First-principles data

When O2 adsorbed on Si-terminated ZrSi2(021) (axes c < a < b) is calculated with rev-vdW-DF2 (remark: this method missed its lab check on binding energies; some starts fell apart, so it may be short-lived), the ΔG of adsorption at 200 °C and a pressure of 10 Pa, harmonic adsorbate model is -1.71 eV, the ΔG of adsorption at 300 °C and a pressure of 10 Pa, harmonic adsorbate model is -1.46 eV and the ΔG of adsorption at 400 °C and a pressure of 10 Pa, harmonic adsorbate model is -1.22 eV.

When θ-Al2Cu (No. 140) ((101) top surface, current along [11-1], single crystal with fully diffuse surfaces) is calculated with r2SCAN + a Boltzmann size-effect model (remark: not checked against measurements; its bulk resistivity comes from a calculation that missed its lab check), the line resistivity at 295 K (5 nm CD, aspect ratio 1) is 18.9 μΩ·cm, the line resistivity at 295 K (10 nm CD, aspect ratio 1) is 12.4 μΩ·cm and the line resistivity at 295 K (20 nm CD, aspect ratio 1) is 8.94 μΩ·cm.

We ran r2SCAN meta-GGA on an O atom (bonded to 3 In and 1 Zn at 2.05 to 2.49 Å) in amorphous In-Ga-Zn oxide (In:Ga:Zn = 1:1:2) (defect-free, quenched sample 5) (remark: such values missed their lab check; a learned potential made the glass) and found that its oxygen-17 quadrupolar coupling C_Q is 3.47 MHz and its quadrupolar asymmetry parameter ηQ is 0.67.

We ran ωB97M-V//r2SCAN+rVV10 on ZnMe2 adsorbed on Si0.5Ge0.5(100)-(2×1), with one H on each dimer atom (coverage 0.82 per nm², intact) (remark: not checked against measurements; one random arrangement of the alloy; at best metastable, as a reacted form is lower in r2SCAN+rVV10) and found that its adsorption energy, defined as E(adsorbate/surface) − E(surface) − E(free adsorbate) is -0.44 eV.

When (Mg, Ti)-codoped w-Al0.67Sc0.33N with Mg on 4.17% and Ti on 4.17% of cation sites (stress-free, one quasi-random Al28Sc16Ti2Mg2N48 cell) is calculated with GGA-PBEsol, the static dielectric constant perpendicular to c at fixed strain is 10.33 and the ε33^S (static) is 15.02.

When the aqueous equilibrium [AgCl2]⁻ + Cl⁻ + H2O ⇌ [AgCl3(H2O)]²⁻ is calculated with PBE0-D3(BJ)/SMD//B3LYP-D4 with 12 explicit outer waters (remark: the same calculation in ωB97M-V/SMD missed its lab check; the method's mean absolute error on like measurements is 2.2 log units), the log stability constant (log₁₀ K) at 25 °C is -4.3.

When solid Ga(py)Cl3 (molecular crystal, space group P21/c, 4 formula units per primitive cell) is calculated with rev-vdW-DF2, the density is 1.904 g/cc and the lattice parameter along the unique axis is 15.899 Å.

We ran ωB97M-V/SMD//B3LYP-D4 on the breaking of the Si–N bond by an aqueous HF2⁻ ion in a Si(OSiH3)(NH2)2-NHSiH3 cluster representing silicon oxynitride (3 further explicit waters, etchant at 1 mol/L, associative path) (remark: this method missed its lab check) and found that its relative electronic energy of intermediate 3 (adduct, separated reactants as zero) is -77.7 kJ mol⁻¹, its ΔE_elec of TS4 (Si–N cleavage) vs. separated reactants is -53.5 kJ mol⁻¹ and its electronic energy change from the isolated reactants to the product complex is -133.0 kJ mol⁻¹.

We ran r2SCAN meta-GGA on S segregated to the coincidence interface between Cu(111) and Ru(0001) (substituting for Cu 3.2 Å from the interface plane, one solute atom per 0.72 nm², matched at 13:12 surface cells, rotated by 16.1°, Ru strained by -2.7% and -2.7%) (remark: not checked against measurements; an idealized interface, with no sites tried inside the Ru) and found that its segregation energy ΔE_seg from a bulk Cu substitutional site (negative if bound) is -0.07 eV.

When Ce-substituted ZrO2 with the tetragonal P42/nmc structure and an Ce cation fraction of 12.5% (clamped to the polar phase's (111) plane at +2% biaxial strain, in its own lowest orientation, one quasi-random Zr28Ce4O64 cell) is calculated with r2SCAN meta-GGA (remark: not checked against measurements; the tetragonal cell is distorted, and is tetragonal only on average), the shortest pseudocubic lattice parameter is 5.169 Å, the intermediate pseudocubic lattice parameter is 5.176 Å and the longest pseudocubic lattice parameter is 5.325 Å.

When an Y-site vacancy in SiY (No. 63) is calculated with r2SCAN meta-GGA (remark: not checked against measurements), the activation volume for migration along the a axis is 5.3 Å³, the Vineyard prefactor for migration along a is 16 THz and the magnitude of the imaginary frequency at the saddle point for migration along a is 2.7 THz.

We ran r2SCAN + SOC on CuAu-type IrNb (remark: not checked against measurements; the phonons aren't converged; the lattice has imaginary phonons at 295 K in one or more functionals) and found that its (ρ₀λ)_a, constant mean free path is 5.83 ×10⁻¹⁶ Ω m², its c-axis ρ₀λ figure of merit in the constant-mean-free-path approximation is 6.48 ×10⁻¹⁶ Ω m² and its directionally averaged resistivity–mean free path product, constant-λ approximation is 6.03 ×10⁻¹⁶ Ω m².

When an O atom (of a hydroxyl; neighbours In at 2.13 Å (which has 6 O), In at 2.27 Å (6 O), In at 2.30 Å (6 O); H at 1.003 Å; 1.0 Å from the defect) at interstitial H (charge +1; as a hydroxyl; nearest metals In at 2.5 Å, In at 2.7 Å, In at 2.7 Å, In at 2.9 Å and In at 3.0 Å) in amorphous In-Ga oxide (In:Ga = 3:1) is calculated with r2SCAN meta-GGA (remark: not checked against measurements; a learned potential made the glass; includes a lasting rearrangement of the glass; without the cell's charged background, about 0.2 eV higher per unit of positive charge; with the core hole its sign may differ), the initial-state O 1s core-level shift (CLS) from the mean O binding energy in the defect-free film is 1.05 eV and the O 1s binding energy shift without final-state effects, relative to the same atom in the absence of the defect is 1.70 eV.

We ran r2SCAN-D4/SMD//B3LYP-D4 with 12 explicit outer waters on the aqueous equilibrium [Cu(H2O)6]²⁺ + C2H2O2S²⁻ ⇌ [Cu(C2H2O2S)(H2O)3] + 3 H2O (ligand, in any protonation state: thioglycolate) (remark: the same calculation in ωB97M-V/SMD missed its lab check; the method's mean absolute error on like measurements is 1.9 log units) and found that its log stability constant (log₁₀ K) at 25 °C is 18.0.

We ran scalar-relativistic MP2 on a pair of neutral Ti and Ru atoms in vacuum (lowest electronic state found, relative to the separate atoms) (remark: not checked against measurements) and found that its interaction potential at an internuclear distance of 0.3 Å is 6643.5 eV, its interaction potential at an internuclear distance of 0.35 Å is 4441.8 eV, its interaction potential at an internuclear distance of 0.4 Å is 3092.8 eV, its interaction potential at an internuclear distance of 0.45 Å is 2223.7 eV, its interaction potential at an internuclear distance of 0.5 Å is 1635.6 eV and its interaction potential at an internuclear distance of 0.6 Å is 932.0 eV.

When an O atom (of a hydroxyl; neighbours Zn at 2.00 Å (which has 4 O), Zn at 2.06 Å (4 O), In at 2.26 Å (5 O); H at 1.000 Å; 1.0 Å from the defect) at interstitial H (charge +1; as a hydroxyl; nearest metals Zn at 2.5 Å, In at 2.5 Å, Ga at 2.5 Å, Zn at 2.6 Å and In at 2.7 Å) in In-Ga-Zn oxide (amorphous, 1:3:2 metal atomic ratio) is calculated with r2SCAN with a full core hole (remark: such values missed their lab check; a learned potential made the glass), the O K-edge XANES onset shift (same atom, with defect minus without) is 2.09 eV and the centre-of-gravity shift of the O K-edge absorption spectrum with respect to the same atom in the defect-free cell is 1.24 eV.

When an O vacancy in amorphous Ga-Zn oxide (Ga:Zn = 1:5) (150-atom sample no. 6, Fermi level at the conduction band minimum, against ½O2) is calculated with HSE06 hybrid DFT (remark: a learned potential made the glass; not checked against measurements; corrected for the glass's own relaxation), the E_form,min + E_mig (long-range), charge +2 is 3.91 eV.

When an F atom (in F5W; bonded to W, and to Hf of the surface; F-W 2.12 Å, F-surface Hf 2.10 Å) of reacted WF6 (split into F5OW (with O from the slab, on Hf) and F (on Hf)) on bare m-HfO2(001) surface (coverage 0.95 per nm²) is calculated with HSE06 ΔSCF on r2SCAN+rVV10 geometries (remark: not checked against measurements; the surface is metastable, as it has a lower form; other products may be lower), the F 1s binding energy shift relative to F bonded to W in gas-phase WF6 is -1.82 eV.

We ran LAK on r2SCAN geometries on an In atom (bonded to 6 O; 3.92 Å from the defect) at an O vacancy (charge 0; the missing O was bonded to 2 In and 1 Ga; nearest metals In at 1.6 Å, In at 1.8 Å, Ga at 2.8 Å, In at 3.2 Å and In at 3.9 Å) in In-Ga-Zn oxide (amorphous, 4:1:1 metal atomic ratio) (remark: such values missed their lab check, which had only other elements; a learned potential made the glass; includes a lasting rearrangement of the glass) and found that its ¹¹⁵In NMR quadrupolar coupling parameter C_Q is 239 MHz.

We ran HSE06 on r2SCAN geometries on a Ga atom (bonded to 4 O at 1.84 to 1.91 Å) in amorphous In-Ga-Zn oxide (In:Ga:Zn = 1:2:1) (defect-free, quenched sample 2) (remark: such values missed their lab check; a learned potential made the glass) and found that its ⁷¹Ga NMR quadrupolar coupling parameter C_Q is -14.0 MHz.

When the reaction CHCHCHCHC* → CHCCHCHC* + H* on Ru(10-11) is calculated with RPBE//rev-vdW-DF2 (remark: the saddle is mainly another motion than the bond's breaking), the activation barrier relative to the adsorbed reactant is 0.79 eV.

When Ga-site Si at an IDB* on the (10-10) plane in GaN (No. 186) (charge +1) is calculated with PBEsol on r2SCAN geometries (remark: not checked against measurements), the ΔE_seg (site adjacent to the fault plane, nearest position, negative = segregation favored) is -0.016 eV and the E_seg at the most stable site near the fault, negative for binding is -0.174 eV.

We ran DD-RSH-CAM on Ag on the In site in bixbyite In2O3 (No. 206) (on the 24d site with 6 O neighbours at a mean 2.19 Å) (remark: less sure for a partly filled d or f shell; the carriers may be the host's own; a charge may not be stable; the host's gap may be too wide) and found that its charge-state transition level (+/2+) referenced to the VBM is 1.25 eV and its charge-state transition level (+/2+) under the CBM is 2.42 eV.

We ran HISS on Ir at an interstitial site in β-N4Si3 (No. 176) (net spin 1 μB at charge -2 and 0 μB at charge -3, in a metastable form at charge -2) (remark: one charge is never the lowest (negative U); such values missed their lab check) and found that its spectral width of the emission at T = 0 K (e⁻ capture, initial q = -2) is 0.55 eV.